Simulation summary

## Cu$_2$O(100) with 5.6 bridging OH/nm² (model of native copper oxide), reaction C3H9OSi* + H2 → C3H10OSi + H* at a full inhibitor layer of (dimethylamino)trimethylsilane (bound by SiMe3(NMe2) + H* → SiC3H9* + C2H7N; 2.8 per nm²), 1.43 nm² cell
rev-vdW-DF2//r²SCAN+rVV10 results
remark: r2SCAN+rVV10 missed its lab check on layers' densities and losses; the gaseous product is hardly bound there
energy of the adsorbed products relative to the separated reactants: 0.62 eV

## F occupying the oxygen site in amorphous 4:1:1 In-Ga-Zn oxide, at an O site originally bonded to In at 2.08 Å, In at 2.12 Å, In at 2.13 Å
r2SCAN results
remark: a learned potential made the glass; not checked against measurements; one site in one model
energy change on filling the oxygen vacancy from ½F$_2$ (charge 0 before and +1 after, Fermi level at the conduction band edge, negative if favourable): -4.94 eV
energy change on filling the oxygen vacancy from ½F$_2$ (charge +2 before and +1 after, Fermi level at the conduction band edge, negative if favourable): -4.09 eV

## amorphous InGaZnO$_4$ generated with a cooling rate of 270 K/ps, H atom (of a hydroxyl; nearest O at 0.966 and 2.62 Å; its O has Zn at 2.05 Å (which has 4 O), In at 2.22 Å (5 O), In at 2.25 Å (6 O)) at interstitial H (charge +1; as a hydroxyl; nearest metals Zn at 2.5 Å, In at 2.8 Å, In at 2.8 Å, Ga at 3.0 Å and In at 3.1 Å)
LAK on r²SCAN geometries results
remark: such values missed their lab check, which had only other elements; a learned potential made the glass
²H quadrupolar coupling constant (C_Q): 0.302 MHz
EFG asymmetry parameter η: 0.02

## Al-substituted Σ5 (210)[001] STGB (Ni site) of CsCl-type NiAl, 2.73 solute atoms per nm²
r²SCAN + Landauer transport results
remark: this method missed its lab check on pure metals' clean boundaries; may not be converged
segregation-induced change in GB specific resistance: 0.165 fΩ m²
RA: 0.983 fΩ m²
average reflection probability R: 50.0 %
area-normalised Landauer conductance, G/A: 0.5091 ×10¹⁵ S/m²

## gas-phase dissociation TeEtCl⁻ → TeEt + Cl⁻
ωB97M-V//ωB97X-D3(BJ) results
remark: not checked against measurements
0 K dissociation energy: 0.57 eV

## free-standing (100) slab of antipolar orthorhombic (Pbca) ZrO$_2$ with 6 cation layers, indexed on a 10.1 × 5.3 × 5.1 Å cell, with 1 NH3 taken up on each face per 27 Å² cell
one-shot HSE06 on r²SCAN+rVV10 orbitals and geometries results
remark: not checked against measurements
surface energy (mean of both faces, relative to the crystal and free NH3 at 0 K): 1.0 J/m²
E$_{form}$ from bulk monoclinic P21/c and free molecular NH$_3$ at 0 K: 329.1 meV per cation
energy of the parent bulk crystal relative to the bulk monoclinic (P21/c) phase: 54.5 meV per cation
average adsorption energy E$_{ads}$ per NH$_3$ molecule, referenced to the clean slab (negative if favourable): -1.284 eV

## a-In-Ga-O (cation ratio In:Ga = 1:2), O atom (bonded to 2 In and 2 Ga at 1.98 to 2.22 Å), defect-free, quenched sample 2
LAK on r²SCAN geometries results
remark: such values missed their lab check; a learned potential made the glass
¹⁷O QCC (C_Q): -1.83 MHz

## a-Ga$_2$O$_3$, O atom (bonded to 3 Ga; 2.91 Å from the defect) at an O vacancy (charge +2; the missing O was bonded to 3 Ga; nearest metals Ga at 1.7 Å, Ga at 2.0 Å, Ga at 2.0 Å, Ga at 3.0 Å and Ga at 3.5 Å)
r2SCAN results
remark: such values missed their lab check; a learned potential made the glass; includes a lasting rearrangement of the glass
¹⁷O QCC (C_Q): 6.48 MHz
EFG asymmetry parameter η: 0.57

## an extra Li atom in amorphous Ta2N, relaxed from the largest voids, mean over sites
PBEsol on r²SCAN geometries results
remark: not checked against measurements; a learned potential made the glass; the glass settled further at some sites
solution energy with bulk lithium as the reference state: -0.29 eV

## InP(110) slab with 8.2 HCl per nm² adsorbed on its originally bare surface, removal of one surface atom as InCl3(g), 1.47 nm² cell
RPBE//r²SCAN+rVV10 results
remark: not checked against measurements; a rebuilt layer, which a real surface needn't reach; an upper bound
ΔE$_{rem}$ (minimum over sites found, any ligands supplied by the surface): 0.72 eV

## N on O's site in amorphous Ga-Zn oxide (Ga:Zn = 1:5), at an O site originally bonded to Zn at 1.89 Å, Zn at 1.94 Å, Zn at 1.96 Å, Zn at 2.19 Å
DD-PBE0 results
remark: a learned potential made the glass; not checked against measurements, and a related check on crystals missed; a single hole may be bound too weakly; one site in one model
(+/0) defect level below the bottom of the conduction band: 1.32 eV
(0/−) defect level below the bottom of the conduction band: 1.35 eV
(+/0) defect level above the top of the valence band: 2.33 eV
(0/−) defect level above the top of the valence band: 2.30 eV

## isolated Be⁰–C⁰ atom pair, lowest electronic state found, spin-unrestricted
scalar-relativistic r²SCAN results
net number of unpaired spins at a separation of 0.05 Å: 0.00
net number of unpaired spins at a separation of 0.07 Å: 0.00
net number of unpaired spins at a separation of 0.1 Å: 0.00
net number of unpaired spins at a separation of 0.125 Å: 0.00
net number of unpaired spins at a separation of 0.15 Å: 0.00
net number of unpaired spins at a separation of 0.2 Å: 0.00